Computed values

Within r2SCAN+rVV10, BiTh$_{3}$Te$_{2}$ (space group P4/mmm, No. 123) is found to have a formation energy of -1.1 eV/atom.
Within DFT-PBEsol, FeSi-type CrSi is found to have a formation energy of -0.4 eV/atom. In the lab, it shows a formation enthalpy of -15 kcal/mol, or -0.325 eV/atom (298 K).
ThPtGa (space group P-62m) was studied in DFT-r2SCAN, where its formation energy equals -1.1 eV/atom.
Ba$_{2}$CaRh (space group Immm, No. 71) was studied in r2SCAN+rVV10, where its formation energy equals -0.2 eV/atom.
CuScSeS (space group P3m1, No. 156) was studied in DFT-r2SCAN, where its formation energy equals -1.4 eV/atom.
Within DFT-r2SCAN, ZrMoAl (space group Cmcm, No. 63) is found to have a formation energy of -0.4 eV/atom.
Within DFT-r2SCAN, NdMn$_{4}$Al$_{8}$ (space group I4/mmm, No. 139) is found to have a formation energy of -0.4 eV/atom.
CsRh2As2 (space group I4/mmm) was studied in r2SCAN+rVV10, where its formation energy equals -0.7 eV/atom.
La$_{3}$Bi$_{7}$ (space group Cmmm, No. 65) was studied in r2SCAN+rVV10, where its formation energy equals -0.7 eV/atom.
AgCu$_4$Tm (space group F$\bar{4}$3m, no. 216) was studied in DFT-r2SCAN, where its formation energy equals -0.3 eV/atom.
Cu$_{2}$MnSiS$_{4}$ (space group I$\bar{4}$, No. 82) was studied in DFT-r2SCAN, where its formation energy equals -0.7 eV/atom.
AgCd$_{2}$AlTe$_{4}$ (space group I$\bar{4}$, No. 82) was studied in r2SCAN+rVV10, where its formation energy equals -0.5 eV/atom.